- amorphous HfO2 with 6.7 OH per nm², surface O atom (bonded to 2 H and Hf; donating an H bond to O, donating an H bond to S; 0.3 Å above the adsorbate-free surface's top heavy atom) beside reacted SOCl2 (split into ClO2S (with O from the slab, on Hf) and Cl (on Hf)), coverage 0.84 per nm²: r²SCAN on r²SCAN+rVV10 geometries (remark: one small patch, and a learned potential made the glass; other products may be lower) atoms-in-molecules (AIM) charge on O in the ground state -1.30 e, O Bader charge (core-hole state, incl. hole charge) -0.90 e
- dehydrated amorphous SiO2 with strained, exposed Si sites and 1.4 free OH/nm², surface O atom (bonded to Si, and to C of the adsorbate; 1.8 Å below the adsorbate-free surface's top heavy atom) beside reacted CoCp(CO)2 (inserted into a surface Si-O bond), adsorbate coverage of 0.69 per nm²: r²SCAN on r²SCAN+rVV10 geometries (remark: one small patch, and a learned potential made the glass; the surface is metastable, as it has a lower form; other products may be lower) atoms-in-molecules (AIM) charge on O in the ground state -1.38 e, O Bader charge (core-hole state, incl. hole charge) -0.81 e
- α-Al2O3 [R-3c], C on Al's site next to Si on Al's site, charge +2, atom: O with 1 C at 1.30 Å and 1 Al at 2.02 Å, 1.3 Å from the defect: r²SCAN QTAIM atomic charge of O in the ground state -1.38 e, Bader charge difference Δq of O (defective minus pristine crystal) 0.29 e